DFT results

HfZr2S2Se4 [P3m1]; r2SCAN+D3(BJ); elastic constant C13: 8.73 GPa; elastic constant C33: 38.10 GPa; elastic constant C44: 10.72 GPa; Poisson's ratio (Hill average): 0.219